Ni-Al compound Ni5Al [Pmmn] | HSE06 | average DOS within approximately ±0.4 eV of the Fermi level: 0.392 states/eV per atom | spin polarization near the Fermi level: -32.63 % | largest single-site spin moment (m_max): 0.795 μB
Ba4Mg4PbGe3 [I4mm] | PBEsol | average DOS within approximately ±0.4 eV of the Fermi level: 0.214 states/eV per atom | G_H: 22.87 GPa | E_VRH: 56.07 GPa | ω_max(Γ) of the simulation cell: 257.4 cm-1 | ΔE_mix vs. P4/nmm BaMgPb and P4/nmm BaMgGe: 13.91 meV atom⁻¹ | VRH Poisson's ratio: 0.226
Ta-Ti-V-Cu compound TaTiV3Cu [R3m] | LDA | average DOS within approximately ±0.4 eV of the Fermi level: 1.218 states/eV per atom
HfZrPd4In2 [P-6m2], neutral Pd vacancy (next to 3 Hf, 3 In, 4 Pd and 1 Zr), 32-atom cell | HSE06 | average DOS within approximately ±0.4 eV of the Fermi level: 0.417 states/eV per atom
Y2RhPd [P4/mmm], Li substituting for Pd, 1 in 8 | HSE06 | average DOS within approximately ±0.4 eV of the Fermi level: 0.479 states/eV per atom
titanium indium nitride Ti3InN2 [P63/mmc], neutral titanium vacancy defect (Vac_Ti) (3-fold site), supercell of 48 atoms | PBEsol | average DOS within approximately ±0.4 eV of the Fermi level: 0.478 states/eV per atom
Ru-Ni-Al compound RuNi3Al4 [P4/mmm], platinum dopant on a nickel site (Pt_Ni) (next to 8 Al and 6 Ni), substituted fraction x = 1/12 | HISS | average DOS within approximately ±0.4 eV of the Fermi level: 0.233 states/eV per atom
tantalum silicide Ta2Si [I4/mcm], molybdenum dopant on a tantalum site (Mo_Ta), substituted fraction x = 1/16 | PBEsol | average DOS within approximately ±0.4 eV of the Fermi level: 0.616 states/eV per atom